Computed values

1. amorphous ternary oxide containing gallium and zinc in a mole ratio of 5 to 1, Zn atom (bonded to 4 O; 3.52 Å from the defect) at an O vacancy with one H 2.1 Å away (charge -1; as H on metal; the missing O was bonded to 3 Ga; the metals nearest to the vacant site are Ga at 1.5 Å, Ga at 1.7 Å, Ga at 2.5 Å, Ga at 3.5 Å and Zn at 3.5 Å): HSE06 on r²SCAN geometries (remark: such values missed their lab check; a learned potential made the glass; metals trap two of the electrons) ⁶⁷Zn NQCC (C_Q) 41.4 MHz
2. amorphous ternary oxide containing indium and zinc in a mole ratio of 1 to 2, Zn atom (bonded to 4 O at 1.96 to 2.03 Å), defect-free quenched configuration #5: r²SCAN with semicore states (remark: such values missed their lab check; a learned potential made the glass) ⁶⁷Zn NQCC (C_Q) 22.4 MHz
3. amorphous ternary oxide containing indium and zinc in a mole ratio of 1 to 1, Zn atom (bonded to 4 O at 1.88 to 2.14 Å), defect-free quenched configuration #5: r²SCAN with semicore states (remark: such values missed their lab check; a learned potential made the glass) ⁶⁷Zn NQCC (C_Q) 26.2 MHz
4. amorphous ternary oxide containing gallium and zinc in a mole ratio of 1 to 5, Zn atom (bonded to 4 O; 3.60 Å from the defect) at an O vacancy (charge 0; the missing O was bonded to 4 Zn; nearest metals Zn at 1.3 Å, Zn at 1.7 Å, Zn at 1.8 Å, Zn at 2.9 Å and Zn at 3.5 Å): LAK on r²SCAN geometries (remark: such values missed their lab check; a learned potential made the glass) ⁶⁷Zn NQCC (C_Q) 14.9 MHz
5. amorphous In-Zn oxide (In:Zn = 1:3), Zn atom (with a share of the trapped electrons; neighbours O at 1.91, 1.99 and 1.99 Å; nearest metal In at 2.62 Å; 4.74 Å from the defect) at interstitial H (charge -1; as a hydroxyl; nearest metals Zn at 2.3 Å, Zn at 2.5 Å, Zn at 2.7 Å, In at 2.7 Å and In at 2.7 Å): r2SCAN (remark: such values missed their lab check; a learned potential made the glass; it may ionize in a larger cell; metals trap two of the electrons, and in HSE06 such forms are almost never as stable as charge +1; the sign means little, as η is near 1) ⁶⁷Zn NQCC (C_Q) 20.9 MHz, asymmetry parameter η of the electric field gradient tensor 0.88
6. amorphous ternary oxide containing indium and zinc in a mole ratio of 2 to 1, Zn atom (bonded to 4 O; 2.95 Å from the defect) at an O vacancy holding one H (charge -1; as H on metal; the missing O was bonded to 3 In; nearest metals In at 1.9 Å, In at 2.0 Å, In at 2.7 Å, Zn at 3.0 Å and Zn at 3.1 Å): r2SCAN (remark: such values missed their lab check; a learned potential made the glass; it may ionize in a larger cell; metals trap two of the electrons, and in HSE06 such forms are almost never as stable as charge +1) ⁶⁷Zn NQCC (C_Q) -15.9 MHz, asymmetry parameter η of the electric field gradient tensor 0.23
7. amorphous ternary oxide containing indium and zinc in a mole ratio of 1 to 5, Zn atom (bonded to 3 O; 3.85 Å from the defect) at an O vacancy (charge 0; the missing O was bonded to 1 In and 3 Zn; nearest metals Zn at 1.7 Å, In at 1.8 Å, Zn at 2.1 Å, Zn at 2.2 Å and Zn at 3.2 Å): r2SCAN (remark: such values missed their lab check; a learned potential made the glass; includes a lasting rearrangement of the glass) ⁶⁷Zn NQCC (C_Q) 53.7 MHz, asymmetry parameter η of the electric field gradient tensor 0.03
8. amorphous ternary oxide containing gallium and zinc in a mole ratio of 1 to 2, Zn atom (bonded to 4 O at 1.90 to 2.15 Å), defect-free quenched configuration #7: LAK on r²SCAN geometries (remark: such values missed their lab check; a learned potential made the glass) ⁶⁷Zn NQCC (C_Q) -23.4 MHz
9. amorphous ternary oxide containing gallium and zinc in a mole ratio of 2 to 1, Zn atom (bonded to 3 O and 1 H; to 4 O without the defect; 1.65 Å from the defect) at an O vacancy holding two H (charge +2; as one H on metal and a hydroxyl; the missing O was bonded to 2 Ga and 1 Zn; nearest metals Zn at 1.7 Å, Ga at 1.8 Å, Ga at 3.1 Å, Ga at 3.3 Å and Ga at 3.3 Å): LAK on r²SCAN geometries (remark: such values missed their lab check; a learned potential made the glass; includes a lasting rearrangement of the glass; the sign means little, as η is near 1) ⁶⁷Zn NQCC (C_Q) 11.7 MHz
10. amorphous 1:3:2 indium-gallium-zinc oxide, Zn atom (bonded to 5 O; 3.94 Å from the defect) at an O vacancy holding one H (charge -1; as H on metal; the missing O was bonded to 2 Ga and 1 Zn; nearest metals Ga at 1.6 Å, Zn at 1.7 Å, Ga at 1.9 Å, Ga at 2.9 Å and Zn at 3.4 Å): r2SCAN (remark: such values missed their lab check; a learned potential made the glass; it may ionize in a larger cell; metals trap two of the electrons, and in HSE06 such forms are almost never as stable as charge +1) ⁶⁷Zn NQCC (C_Q) -13.6 MHz, asymmetry parameter η of the electric field gradient tensor 0.66
11. amorphous 1:3:6 indium-gallium-zinc oxide, Zn atom (bonded to 4 O at 1.96 to 2.07 Å), defect-free quenched configuration #6: LAK on r²SCAN geometries (remark: such values missed their lab check; a learned potential made the glass; the sign means little, as η is near 1) ⁶⁷Zn NQCC (C_Q) 17.0 MHz
12. amorphous In-Ga-Zn oxide (In:Ga:Zn = 2:1:3), Zn atom (bonded to 4 O; 3.64 Å from the defect) at an O vacancy (charge +2; the missing O was bonded to 2 In and 1 Zn; nearest metals Zn at 2.3 Å, In at 2.3 Å, In at 2.8 Å, In at 3.1 Å and In at 3.2 Å): LAK on r²SCAN geometries (remark: such values missed their lab check; a learned potential made the glass; the sign means little, as η is near 1) ⁶⁷Zn NQCC (C_Q) -12.0 MHz
13. amorphous 1:2:1 indium-gallium-zinc oxide, Zn atom (bonded to 4 O; 2.57 Å from the defect) at interstitial H (charge +1; as a hydroxyl; nearest metals Ga at 2.5 Å, Zn at 2.5 Å, Zn at 2.6 Å, In at 2.8 Å and Ga at 3.0 Å): r2SCAN (remark: such values missed their lab check; a learned potential made the glass) ⁶⁷Zn NQCC (C_Q) -23.8 MHz, asymmetry parameter η of the electric field gradient tensor 0.56
14. amorphous ternary oxide containing indium and zinc in a mole ratio of 5 to 1, Zn atom (bonded to 5 O at 1.93 to 2.36 Å), defect-free quenched configuration #3: r²SCAN with semicore states (remark: such values missed their lab check; a learned potential made the glass) ⁶⁷Zn NQCC (C_Q) 17.4 MHz
15. amorphous Ga-Zn oxide (Ga:Zn = 1:1), Zn atom (bonded to 5 O at 1.90 to 2.40 Å), defect-free, quenched sample 5: LAK on r²SCAN geometries (remark: such values missed their lab check; a learned potential made the glass) ⁶⁷Zn NQCC (C_Q) 28.1 MHz
16. amorphous InGaZnO4 of low density (5.53 g/cm³), Zn atom (bonded to 5 O; 2.22 Å from the defect) at an O vacancy with one H 4.3 Å away (charge +1; as H on metal; the missing O was bonded to 3 Ga and 1 Zn; the metals nearest to the vacant site are Ga at 2.1 Å, Zn at 2.2 Å, Ga at 2.4 Å, Ga at 2.5 Å and Ga at 3.1 Å): r2SCAN (remark: such values missed their lab check; a learned potential made the glass; the structure isn't a minimum in HSE06) ⁶⁷Zn NQCC (C_Q) 24.3 MHz, asymmetry parameter η of the electric field gradient tensor 0.81